* Ga5AlN6 (space group P31m), +1.5% biaxial strain in the (0001) plane: GGA-PBE strain component in the direction normal to (0001) -0.683 %
* Sc2AlBiO6 (space group R3), -1% biaxial strain in the (0001) plane: GGA-PBEsol strain component in the direction normal to (0001) 0.922 %
* GeSi$_{4}$ (space group R3m), (0001) in-plane biaxial strain of +1.5%: GGA-PBEsol strain component in the direction normal to (0001) -0.619 %
* zirconium(IV) sulfide (space group P-3m1), (0001) in-plane biaxial strain of -1%: PBE+D3(BJ) strain component in the direction normal to (0001) 0.382 %
* corundum-type gallium(III) oxide, (0001) in-plane biaxial strain of -2%: GGA-PBEsol strain component in the direction normal to (0001) 1.572 %
* CoNiO$_{2}$ (space group R-3m), (0001) in-plane biaxial strain of +0.75%: GGA-PBEsol strain component in the direction normal to (0001) -0.425 %
* Cd$_{5}$SeTe$_{4}$ (space group R3m), (0001) in-plane biaxial strain of -3.6%: GGA-PBEsol strain component in the direction normal to (0001) 3.174 %
* CoZn (space group P-6m2), (0001) in-plane biaxial strain of +1.5%: GGA-PBEsol strain component in the direction normal to (0001) -0.969 %
* B$_{6}$Mg$_{2}$W (space group P6/mmm), (0001) in-plane biaxial strain of +2%: GGA-PBEsol strain component in the direction normal to (0001) -0.556 %
* AlBaHSi (space group P3m1), (0001) in-plane biaxial strain of +1%: GGA-PBE strain component in the direction normal to (0001) -0.725 %
* Al$_{2}$Ga$_{4}$N$_{5}$P (space group P3m1), (0001) in-plane biaxial strain of +2.4%: GGA-PBE strain component in the direction normal to (0001) -1.228 %
* GaInO$_{3}$ II, (0001) in-plane biaxial strain of +1%: GGA-PBEsol strain component in the direction normal to (0001) -0.971 %
* bismuth nickelate (space group R3c), (0001) in-plane biaxial strain of +0.5%: GGA-PBEsol strain component in the direction normal to (0001) -0.576 %
* C$_{2}$SiTa (space group P3m1), (0001) in-plane biaxial strain of -1.5%: GGA-PBEsol strain component in the direction normal to (0001) 0.969 %
* EuAg5 (space group P6/mmm), -1% biaxial strain in the (0001) plane: GGA-PBE strain component in the direction normal to (0001) 0.827 %
* C$_{2}$GeSi$_{5}$ (space group R3m), (0001) in-plane biaxial strain of +1%: GGA-PBEsol strain component in the direction normal to (0001) -0.907 %
* NiAs-type molybdenum mononitride, (0001) in-plane biaxial strain of +1.5%: GGA-PBEsol strain component in the direction normal to (0001) -0.862 %
* Se$_{10}$SnTa$_{4}$ (space group R3m), (0001) in-plane biaxial strain of -1.2%: PBE+D3(BJ) strain component in the direction normal to (0001) 0.743 %
* HfSe$_{4}$Zr (space group P-3m1), (0001) in-plane biaxial strain of +1.5%: PBE+D3(BJ) strain component in the direction normal to (0001) -0.609 %
* W2Mo5N7 (space group P-6m2), +1% biaxial strain in the (0001) plane: r²SCAN strain component in the direction normal to (0001) -0.640 %
* wurtzite zinc telluride (space group P6$_{3}$mc), (0001) in-plane biaxial strain of -0.5%: GGA-PBE strain component in the direction normal to (0001) 0.256 %
* wurtzite magnesia, (0001) in-plane biaxial strain of +1.5%: GGA-PBE strain component in the direction normal to (0001) -2.559 %
* GeN$_{2}$Si (space group R3m), (0001) in-plane biaxial strain of -1%: PBE+D3(BJ) strain component in the direction normal to (0001) -0.028 %
* F$_{6}$LiPt (space group R-3), (0001) in-plane biaxial strain of +0.75%: GGA-PBEsol strain component in the direction normal to (0001) -0.433 %
* SSe$_{3}$TiW (space group P3m1), (0001) in-plane biaxial strain of +2%: PBE+D3(BJ) strain component in the direction normal to (0001) -0.750 %
* AsMn2SbO6 (space group R3m), +1.5% biaxial strain in the (0001) plane: GGA-PBE strain component in the direction normal to (0001) -1.096 %
* Hg$_{3}$Li (space group P6$_{3}$/mmc), (0001) in-plane biaxial strain of +1.2%: GGA-PBEsol strain component in the direction normal to (0001) -1.597 %
* HgTe$_{2}$Zn (space group P3m1), (0001) in-plane biaxial strain of +0.75%: GGA-PBE strain component in the direction normal to (0001) -0.435 %
* Pb4Sn3S5Se2 (space group R3m), -3% biaxial strain in the (0001) plane: GGA-PBE strain component in the direction normal to (0001) 2.995 %
* Co$_{3}$InPbS$_{2}$ (space group R-3m), (0001) in-plane biaxial strain of -4.5%: GGA-PBEsol strain component in the direction normal to (0001) 2.868 %
* Co$_{4}$GeSi$_{3}$ (space group R3), (0001) in-plane biaxial strain of -0.5%: r²SCAN strain component in the direction normal to (0001) 0.392 %
* Cd$_{5}$S$_{6}$Zn (space group P3m1), (0001) in-plane biaxial strain of -0.5%: GGA-PBEsol strain component in the direction normal to (0001) 0.434 %